Calculations on interstitial O near the interface of amorphous HfO2 on amorphous InGaZn4O7 (3.3 Å into the amorphous InGaZn4O7 from interface 1, bonded to 1 O + 2 Zn at charge 0, bonded to 1 Hf + 3 Zn at charge -2) with r²SCAN (remark: one site in one model; the glass itself may hold the carrier; includes a wider rearrangement of the stack; the defect moves or rebonds away from this site; not converged with the cell's size; its depth differs with its charge; the same calculation in HSE06 missed its lab check) yield a transition level above valence band of amorphous InGaZn4O7 (0/-2) of 0.50 eV.

With TASK, we obtain for O vacancy with 2 added H atoms near the amorphous Al₂O₃/amorphous InGaZn₄O₇ interface (0.4 Å into the amorphous Al2O3 from interface 2) (remark: one site in one model; one charge is only metastable; includes a wider rearrangement of the stack; the same calculation in HSE06 missed its lab check) a transition level above valence band of amorphous InGaZn4O7 (+2/+1) of 3.68 eV.